At the PBEsol level, AlCuCoW (P4mm) shows a Drude plasma energy ħω_p along the c axis of 4.567 eV, a direction-averaged ρλ of 11.99 10⁻¹⁶ Ω m², a ρ0λ within the basal plane of 12.49 10⁻¹⁶ Ω m², a ρλ figure of merit for c-axis transport of 11.09 10⁻¹⁶ Ω m², a Poisson's ratio (Hill) of 0.314 and a longitudinal sound velocity vl (polycrystalline) of 5.556 km/s. At the r2SCAN level, RhTi₄ (R3̄m) (remark: doubtful) shows a Drude plasma energy ħω_p along the c axis of 3.072 eV. At the r2SCAN level, AlInNbHf (P4mm) (remark: doubtful) shows a Drude plasma energy ħω_p along the c axis of 3.373 eV and a ρλ figure of merit for c-axis transport of 28.45 10⁻¹⁶ Ω m². According to PBEsol, Si₂CGe (P3m1) (biaxial ε∥ = +0.8%, (0001) plane) (remark: doubtful) has a Drude plasma energy ħω_p along the c axis of 2.196 eV. At the PBEsol level, ZnRh₂Ti (Pmmm) shows a Drude plasma energy ħω_p along the c axis of 1.106 eV, a direction-averaged ρλ of 38.56 10⁻¹⁶ Ω m², a ρ0λ within the basal plane of 28.77 10⁻¹⁶ Ω m², a ρλ figure of merit for c-axis transport of 120.7 10⁻¹⁶ Ω m², a Poisson's ratio (Hill) of 0.332 and a longitudinal sound velocity vl (polycrystalline) of 5.719 km/s. At the PBEsol level, IrCaB (P6̄m2) (remark: doubtful) shows a Drude plasma energy ħω_p along the c axis of 2.700 eV. According to r2SCAN, Cu₂MgSr (R3m) (remark: doubtful) has a Drude plasma energy ħω_p along the c axis of 3.743 eV and a ρλ figure of merit for c-axis transport of 21.58 10⁻¹⁶ Ω m². At the r2SCAN level, Al₃NiCoRu (P4mm) (biaxial ε∥ = -1%, (001) plane) (remark: doubtful) shows a Drude plasma energy ħω_p along the c axis of 3.448 eV. According to PBEsol, Cu₂Ti₃ (I4/mmm) (remark: doubtful) has a Drude plasma energy ħω_p along the c axis of 2.938 eV. At the PBEsol level, Sc2AuZn (P4/mmm) shows a Drude plasma energy ħω_p along the c axis of 4.543 eV, a direction-averaged ρλ of 20.05 10⁻¹⁶ Ω m², a ρ0λ within the basal plane of 28.04 10⁻¹⁶ Ω m², a ρλ figure of merit for c-axis transport of 12.78 10⁻¹⁶ Ω m², a Poisson's ratio (Hill) of 0.286 and a longitudinal sound velocity vl (polycrystalline) of 4.625 km/s. According to r2SCAN, Sc2TiN3 (P-3m1) (remark: doubtful: two programs disagree under PBEsol) has a Drude plasma energy ħω_p along the c axis of 2.982 eV. At the PBEsol level, PtRhMo (I4mm) (remark: doubtful) shows a Drude plasma energy ħω_p along the c axis of 4.347 eV. According to PBEsol, Ti3Au2Ga (P4/mmm) (remark: doubtful) has a Drude plasma energy ħω_p along the c axis of 3.054 eV. According to PBEsol, CuZr₄Hf (P4/mmm) (remark: doubtful) has a Drude plasma energy ħω_p along the c axis of 3.192 eV. At the r2SCAN level, MoNbN (P4/nmm) (remark: doubtful) shows a Drude plasma energy ħω_p along the c axis of 2.343 eV. According to PBEsol+D3(BJ), Si₃C (P4̄m2) (remark: doubtful) has a Drude plasma energy ħω_p along the c axis of 1.877 eV and a ρλ figure of merit for c-axis transport of 71.14 10⁻¹⁶ Ω m². At the PBEsol level, Mg₂CaLa₃ (P4/mmm) (remark: doubtful) shows a Drude plasma energy ħω_p along the c axis of 1.194 eV. At the r2SCAN level, Au₃Zr₂Cd (P4/mmm) (remark: doubtful) shows a Drude plasma energy ħω_p along the c axis of 4.053 eV. According to r2SCAN, Ta2AuAl (I4/mmm) (remark: doubtful) has a Drude plasma energy ħω_p along the c axis of 3.847 eV.